{"compound": "single Mo adatom on fcc Co(111)", "method": "RPBE", "nearest Co neighbor distance in the transition-state geometry of the most favorable hop [angstrom]": 2.19, "adatom height at the transition state of the easiest hop, relative to the clean surface's outermost atom [angstrom]": 1.67, "Bader partial charge at the lowest-barrier hop's transition state [e]": 0.36, "magnitude of the adatom's Hirshfeld spin moment at the transition state of the lowest-barrier hop [μB]": 1.07}